r2SCAN run on rock-salt ThP(100) surface finished: ΔE‡_diss from H2(g) (r²SCAN) = 1.05 eV, DFT-r2SCAN reaction barrier for H2 dissociation from the adsorbed molecular precursor = 1.19 eV, r2SCAN TS energy for H2 dissociation relative to the gas-phase molecule and clean surface = 1.05 eV, r2SCAN energy change on adsorption of H2 without dissociation = -0.14 eV, dissociative chemisorption energy of H2 with fragments on neighbouring sites at the r²SCAN level = 0.74 eV
HSE06 run on As4Se6 (Fd-3m, cubic) finished: calculated direct band gap = 2.10 eV; vs observed: As4Se6 (phase not stated): smallest direct gap 2.2 eV (single crystal, optical absorption and photoconduction)
r2SCAN+rVV10 run on cubic perovskite RbPaO3 finished: calculated energy band gap = 3.4 eV
r2SCAN run on CaFeIrSi2 (I-4m2, tetragonal) finished: mean atomic volume = 16 A^3/atom
RPBE run on MgNi4P2(211) surface (P42/mnm, tetragonal) finished: E_ad of H using RPBE = -0.44 eV, ΔE_CH3* (RPBE) = 0.42 eV, relative adsorption energy E_ad(H) − E_ad(CH3) at the RPBE level = -0.86 eV
r2SCAN run on AgScSn2S6 (R3, rhombohedral) finished: calculated energy band gap = 1.4 eV
HSE06 run on Na2B3N3S (P321, trigonal) finished: calculated energy band gap = 3.2 eV
r2SCAN run on CuGeP2 (I-42d) finished: ρ = 4.43 g cm⁻³, decomposition energy (negative if stable) = 60 meV/atom, energy of cohesion = 3.72 eV/atom, density of states at the Fermi level = 0.54 per eV per atom
r2SCAN run on Mg(IO3)2 (P21) finished: magnetic moment = 0.0 μ_B/atom
r2SCAN run on ScFe2Si2 (I4/mmm, tetragonal) finished: ρ = 4.92 g cm⁻³, decomposition energy (negative if stable) = 30 meV/atom, energy of cohesion = 5.08 eV/atom, density of states at the Fermi level = 0.35 per eV per atom
r2SCAN run on Ca3Sc2O6 (C2/m) finished: magnetic moment = 0.0 μ_B/atom
rev-vdW-DF2 run on BeWO4 (I-4) finished: ρ = 3.66 g cm⁻³, decomposition energy (negative if stable) = 67 meV/atom
PBE bands matched to HSE06, with golden-rule ionisation and PBE phonon scattering in an energy-diffusion equation run on In2AsP (1 µm, 2e15 cm⁻³ doping) finished: field at which the hole ionization coefficient β equals 10⁴ cm⁻¹ = 0.327 MV/cm
r2SCAN run on TiN: the TiN(001) surface with 1 Cl and 2 H added, and 1 N removed, structure 73d6cc finished: energy difference ΔE with respect to the starting configuration = -3.52 eV
HSE06 run on CdZnTe2 (I-42d, tetragonal) finished: calculated energy band gap = 1.8 eV
r2SCAN run on LiIO2Cl2 (Cmcm, orthorhombic) finished: calculated energy band gap = 2.8 eV
r2SCAN+rVV10 run on Rb2TiCl4F2 (C2/m, monoclinic) finished: enthalpy of formation = -2.6 eV/atom
PET-MAD run on Mg5Ni3Si4 (Pm), (100) surface finished: transition-state energy E_TS for dissociative adsorption of H2 (ML force field for both relaxation and energies) = 0.69 eV, MLIP energy of adjacent coadsorbed H2 fragments (MLIP-relaxed structures) = -0.52 eV
r2SCAN+rVV10 run on langbeinite-type Cs2Mg2W3O12 finished: ρ = 5.54 g cm⁻³, decomposition energy (negative if stable) = 14 meV/atom, energy of cohesion = 5.97 eV/atom
VASP (PBEsol) run on MoSe2:Nb (N_Nb = 10^20.7 cm⁻³, T_growth = 900 °C, anion share = 0.65) (remark: an upper limit) finished: log10 of the compensating charge concentration in cm⁻³ = 12
r2SCAN run on RbNaMg2H6 (P4/mmm, tetragonal) finished: hydrogenic donor binding energy = 21.30 meV, donor Bohr radius = 18.1 angstrom, static relative permittivity ε_r screening a point charge = 19.0
HSE06 run on TlGa4As3S2 (P-4m2, tetragonal) finished: calculated energy band gap = 1.2 eV
r2SCAN+rVV10 run on RbKPt4(110) surface (F-43m, cubic) finished: E_vac − E_F = 3.4 eV
r2SCAN+rVV10 run on ZnInIO6 (P321, trigonal) finished: magnetic moment = 0.0 μ_B/atom